DFT results

Al substituting for Ga (AlGa) in YPd<sub>5</sub>Ga [P4/mmm] (1-in-4 replacement) was studied in MS-B86bl, where its DOS within ~0.4 eV of E<sub>F</sub> equals 0.482 states/eV per atom. Within r2SCAN meta-GGA, Sr<sub>3</sub>Al<sub>2</sub>Si<sub>2</sub> [C2/m] is found to have a DOS within ~0.4 eV of E<sub>F</sub> of 0.288 states/eV per atom. Within GAM, Hf substituting for Sr (HfSr) in Sr<sub>2</sub>Cu<sub>4</sub>GeAs<sub>3</sub> [C222] (1-in-6 replacement) is found to have a DOS within ~0.4 eV of E<sub>F</sub> of 0.250 states/eV per atom. Ag substituting for Cu (AgCu) in Ti<sub>6</sub>CuZn [P4/mmm] (1-in-4 replacement) was studied in HISS, where its DOS within ~0.4 eV of E<sub>F</sub> equals 0.840 states/eV per atom. Within r²SCAN+rVV10, Si substituting for Ga (SiGa) in Co<sub>7</sub>Ga [Fm-3m] (1-in-4 replacement) is found to have a DOS within ~0.4 eV of E<sub>F</sub> of 0.749 states/eV per atom, a spin polarisation of the electronic states near the Fermi level of -61.61 % and a largest atomic spin magnetic moment of 1.895 μB. A neutral Nb vacancy (16-fold site) in Nb4SiC2 [Cmcm] (42-atom cell) was studied in r²SCAN+SOC, where its DOS within ~0.4 eV of E<sub>F</sub> equals 0.378 states/eV per atom. Within DFT (PBEsol), a neutral Rh vacancy defect (VRh) (site 1 of 3) in Y<sub>4</sub>Rh<sub>3</sub>Pd [P4/mmm] (simulation box of 32 atoms) is found to have a DOS within ~0.4 eV of E<sub>F</sub> of 0.511 states/eV per atom. A neutral B interstitial (B<sub>i</sub>) in Ba<sub>3</sub>Cu<sub>4</sub>P<sub>4</sub> [P-3m1] (simulation box of 33 atoms) was studied in HSEsol, where its DOS within ~0.4 eV of E<sub>F</sub> equals 0.203 states/eV per atom. A neutral N vacancy (site 1 of 2) in Hf8C2N3 [C2/m] (26-atom cell) was studied in optPBE-vdW, where its DOS within ~0.4 eV of E<sub>F</sub> equals 0.517 states/eV per atom. Si substituting for Ge (site 4 of 6) in Ge3C4 [Cm] (1 in 18) was studied in HSE06 hybrid DFT, where its DOS within ~0.4 eV of E<sub>F</sub> equals 0.125 states/eV per atom. Within BLYP, Zn substituting for Si (ZnSi) in FeAl<sub>3</sub>Si<sub>2</sub> [Pbcn] (1-in-8 replacement) (remark: doubtful: the average over energy may be far from the value at the Fermi level itself, and can even change the other way) is found to have a DOS within ~0.4 eV of E<sub>F</sub> of 0.297 states/eV per atom. A neutral Nb vacancy defect (VNb) (site 3 of 3) in Nb<sub>7</sub>Ru [I4/mmm] (simulation box of 32 atoms) was studied in DFT (PBEsol), where its DOS within ~0.4 eV of E<sub>F</sub> equals 0.943 states/eV per atom.